Calculated properties

formula  space group  method  remark  transverse speed of sound in a polycrystal [km/s]  elastic Debye temperature [K]
InGa3S4  Pm  DFT-PBEsol  -  2.335  279.2
WNi2  Immm  hybrid DFT (HSE06)  -  2.901  422.1
BaMnSn  P4/nmm  hybrid DFT (HSE06)  -  2.098  217.9
Ba5N2S2  C2/m  hybrid DFT (HSE06)  -  1.775  191.0
CsAlTe2  C2/c  DFT-PBEsol  -  1.165  113.6
Mg2CdHgS3Se  Pm  DFT-PBEsol  -  1.885  217.6
Pt3Pd3Ag3In2Ga  Cmm2  PET-MAD-S 1.6 (machine-learned potential)  -  1.830  241.2
Li2CaBr4  C2/m  DFT-PBEsol  -  1.387  152.1
Co2Sn3Si  Pn-3m  DFT (LDA)  -  2.196  286.0
CaTeO4  P2/c  DFT-PBEsol  -  3.147  443.4
MoWO3  R3c  DFT-PBEsol  -  4.133  626.5
Ga2Al5As5P2  R3m  DFT-PBEsol  -  3.327  392.7
Li2AgAuTiS4  I222  DFT-PBEsol  -  1.927  235.8
MgS  F-43m  DFT-PBEsol  -  2.971  352.5
Na3InP2  Ibam  DFT-PBEsol  -  1.769  202.9
Zn2SnTe3Se  Cm  PET-MAD-S 1.6 (machine-learned potential)  -  1.921  203.2
Zr4SiGe3Te2Se2  Fmm2  MACE-MPA-0 (machine-learned potential)  doubtful: it relaxed to a cell whose proportions differ from the given one's by over 8%  3.258  392.9
BGa3Al4N8  P3m1  DFT-PBEsol  -  4.016  617.8
Ru4NiAu  P4/mmm  DFT-PBEsol  -  3.076  428.5
Sr2Ru4Ge2AsP  Amm2  MACE-MPA-0 (machine-learned potential)  -  2.600  318.1
Ba2SrH3O3Br3  R3  MACE-MPA-0 (machine-learned potential)  -  1.430  171.0
MgNbCo2  P4/mmm  HSEsol  -  3.409  457.6
Sn3As2Se5S  P1  PET-OMat-S (machine-learned potential)  -  1.540  168.3
Sc6SiGeC2  Fm-3m  SevenNet-0 (machine-learned potential)  -  3.041  394.2
AlB2P2As  I-4m2  DFT-PBEsol  -  5.082  678.5
FeRuSi2  P4/mmm  DFT (r2SCAN)  -  3.858  570.4
BaSrW2O8  I-4  DFT (LDA)  -  2.118  287.5
Na2Hf3ZrN6  Cm  MACE-MPA-0 (machine-learned potential)  -  3.062  432.4
IrSiS  P2_1/c  DFT-PBEsol  -  3.349  443.4
Sc3Hf2AlRh6  Immm  SevenNet-l3i5 (machine-learned potential)  doubtful: it relaxed to a cell whose proportions differ from the given one's by over 8%  1.650  218.8
GdY3O4F4  Cm  SevenNet-0 (machine-learned potential)  -  3.169  440.4
BaSr2CaSe3S  Pm  PET-OMat-S (machine-learned potential)  -  2.522  265.2